ordered Si0.5Sn0.125Ge0.375 [P-43m, no. 215] was studied in DFT (PBEsol) (remark: doubtful: the gap is so narrow that the bands may be crossed or inverted), where its computed band gap equals 0.11 eV. Within r2SCAN meta-GGA, nitrogen substituting for oxygen (site 3 of 3) in Sn3HfO8 [C222, no. 21] (12.5% N substitution) is found to have a lattice constant a of 5.687 Å, a lattice constant b of 10.38 Å, a lattice constant c of 5.685 Å, a mean distance from the doped site to its 3 nearest neighbours of 2.126 Å and a change in volume per atom of 1.733 %. Within DFT (PBEsol), Zr substituting for Ti in TiTaSi2 [Immm] (1 in 8) is found to have a substitution energy of 0.24 eV. The (010) surface of MgSi [P-1] (5.8 Å film) was studied in BLYP, where its work function equals 2.93 eV. Within HSE06 hybrid DFT, the (10-10) chromic fluoride surface [R-3c, no. 167] (7.1 Å thick film) is found to have an ionization energy of 8.45 eV. NiRuSi4 [P4/mmm, no. 123] was studied in DFT (PBE), where its density of states within about 0.4 eV of the Fermi level equals 0.353 states/eV per atom. Experimentally, bulk WS2 (3R, R3m) has a smallest direct gap of 2.06 eV (77 K, A exciton transition energy, exciton binding not added). A sheet of 3R-tungsten(IV) sulfide (2 layers thick) was studied in LDA (VWN), where its computed smallest direct gap equals 1.819 eV. A neutral missing tin atom (site 3 of 3) in ZnSn3O4 [P-1, no. 2] (32-site supercell, all Δμ = 0 relative to the elemental phases) was studied in MACE-MPA-0+D3(BJ) (machine-learned potential) (remark: doubtful: it relaxed to a cell whose proportions differ from the given one's by over 8%), where its formation energy equals 2.17 eV.